First-principles data

Within r²SCAN+rVV10, Sn3TeSe8 (R-3m) is found to have a C11 of 96.2 GPa, a C12 of 31.8 GPa, a C13 of 11.6 GPa, a C33 of 27.8 GPa, a C44 of 8.0 GPa and a C14 of 3.6 GPa.
Within r2SCAN, Y₂CoIrGa (Imm2) is found to have a C44 of 26.4 GPa, a C55 of 53.1 GPa and a C66 of 45.8 GPa.
Within r2SCAN, Ti₅CN₄ (Immm) is found to have a C44 of 190 GPa, a C55 of 231 GPa and a C66 of 192 GPa.
molybdenum pentafluoride (MoF₅) (C2/m) was studied in r²SCAN+U+rVV10, where its C44 equals 13.4 GPa, its C55 equals 11.6 GPa, its C66 equals 17.9 GPa, its C15 equals -3.2 GPa, its C25 equals 1.1 GPa and its C35 equals -6.1 GPa.